1. amorphous SiO$_2$ with a surface OH density of 4.1 nm⁻², surface O atom (bonded to Si, and to Mo of the adsorbate; 0.4 Å below the adsorbate-free surface's top heavy atom) beside the adsorbed product of the step O-H* + O-MoCl4* → (O)2MoCl3* + HCl (earlier: MoCl5 binds at O-H and loses Cl as HCl), adsorption density 0.69 nm⁻²: r2SCAN+rVV10 (remark: one small patch, and a learned potential made the glass; the surface is metastable, as it has a lower form; the product may have lower forms) O-Si bond distance 1.63 Å, O–Mo bond length to the adsorbate 1.85 Å
2. m-HfO$_2$, pair made of the lithium interstitial and a strontium dopant on a hafnium site, N↑ − N↓ equivalent to 1 μB at q = 0 and 0 μB at q = -1, higher-lying local minimum at q = -1: DD-r2SCAN + one-dimensional multiphonon theory with HSE06 coupling (remark: one charge is never the lowest (negative U); the host also self-traps holes; from an extrapolated curve; near or past the s-wave limit, so it only shows fast capture; such values missed their lab check badly, and real capture can be far faster) hole capture cross-section σ$_p$ at room temperature via direct multiphonon emission, defect charge q = -1 before capture 6.7e-14 cm²
3. the reaction CH3CH2I* → CH2CH2I* + H* on Ru(0001) precovered with 4.9 C2H5 per nm², 1.02 nm² cell: harmonic transition-state theory on r2SCAN+rVV10//rev-vdW-DF2 (remark: the same calculation in rev-vdW-DF2 missed its lab check on clean surfaces' barriers; an adsorbed state may be short-lived; the layer has a lower arrangement that the search missed; the barrier may be too high, as the path starts above the reactants' lowest state; the search may have missed a lower arrangement of the layer) base-10 logarithm of the per-site reverse rate constant in s⁻¹ at 300 °C and unit coverages 6.9
4. bilayer of BiTeI (Te-Bi-I from the bottom) with its upper layer shifted 1/6 of the cell's long diagonal from AbC CbA stacking, sites lettered from the bottom, anions in capitals, AbC AcB is at 1/3: r2SCAN+rVV10 (remark: not checked against measurements) stacking energy with respect to AbC AcB 56.29 meV per unit cell, van der Waals gap (distance between facing atomic planes) 3.774 Å, electrostatic potential of the top vacuum region relative to the bottom one -757.7 mV
5. H-terminated Ge(001)-(2×1) under −1.5% in-plane strain, reaction H* + H* → H2(g) (recombinative desorption) at neighbouring atoms of two dimers in one row (Ge-H and Ge-H), surface supercell of 2.48 nm²: r2SCAN+rVV10 ZPVE correction to the activation barrier -0.07 eV, zero-point energy correction to the reaction energy to the separated products -0.14 eV
6. Al(C2H5)(acac) adsorbed on Al/Cu-terminated η2-CuAl(001) (axes b < c < a), acac: acetylacetonate: r2SCAN+rVV10//rev-vdW-DF2 (remark: the same calculation in rev-vdW-DF2 missed its lab check) energy of formation from Al(s), CH$_4$(g), H$_2$O(g) and H$_2$(g) 3.36 eV
7. Rh [Fm-3m], cleavage through a sheet of Cd on Rh sites in the (111) plane, 4.0 Cd per nm² or 1 per 4 primitive cells of the plane, neutral cell, cut between atomic planes 2.19 Å apart: r2SCAN (remark: not checked against measurements; r2SCAN probably overstates the clean faces' magnetism) relaxed cleavage energy (sum over both faces) 3.78 J/m2
8. a shorted capacitor of polar (Pca21) Hf0.5Zr0.5O2 (001) on Ti-ended TiN(111) and under Al(111), 8 cation planes thick, ordered alloy, rock-salt TiN and fcc Al strained to fit the film, abrupt single-domain model, polarization counted from cubic fluorite, polarized away from the top interface: r2SCAN+rVV10 (remark: not checked against measurements; the film became distorted at an interface) bulk ⟨Δz⟩ (mean out-of-plane polar cation–anion offset) 0.29 Å
9. zinc-blende GaP [F-43m], Os on Ga's site, net spin 0 μB at charge +1 and 1 μB at charge 0: HISS (remark: such barriers missed their lab check, and real ones can be far lower) Marcus barrier for conduction-band electron capture by the +1 charge state 1.80 eV, classical hole-capture energy barrier from the crossing of the configuration-coordinate curves, initial charge 0 1.11 eV, Marcus activation energy for hole capture by the defect in charge state 0 0.88 eV
10. V_O near the a-HfO$_2$/a-Al$_2$O$_3$ interface, 4.1 Å deep in the a-HfO$_2$ layer measured from interface 1, bonded to 3 Hf: HSE06 (remark: one site in one model) total spin magnetisation in charge state +1 1 μ_B, closest Hf–Hf distance across the vacancy at charge +1 3.80 Å, peak single-atom spin from Hirshfeld population analysis, on Hf, in the +1 charge state 0.27 μ_B
11. low-k organosilicate glass (SiCOH) with a 1:3 CH3:Si ratio (Si$_{30}$C$_{10}$O$_{55}$H$_{30}$ supercell), reaction Si-O + HBr → Si-Br + H-O of one molecule with one Si-O bond, pre-reactive complex for attack on Si with 3 O and 1 C neighbours, at one 1.65 Å bond chosen for a low-lying transition state, the departing O joined to 2 Si at 122° to the bond: r2SCAN+rVV10 (remark: the glass is a bond-switching model) separation between the Si under attack and the departing O 1.67 Å, distance between the attacked Si and the Br of the molecule 4.31 Å, separation of the migrating hydrogen from the molecule-derived bromine 1.44 Å, r(leaving O···transferred H) 2.01 Å
12. amorphous Ga-Zn-O with Ga:Zn = 1:1, O atom (bonded to 2 Ga and 1 Zn; 3.11 Å from the defect) at an O vacancy (charge +2; the missing O was bonded to 2 Ga and 2 Zn; nearest metals Ga at 2.2 Å, Zn at 2.4 Å, Zn at 2.5 Å, Ga at 2.6 Å and Ga at 3.2 Å): LAK on r2SCAN geometries (remark: such values missed their lab check; a learned potential made the glass) electric quadrupole coupling constant C_Q of the O-17 nucleus 4.69 MHz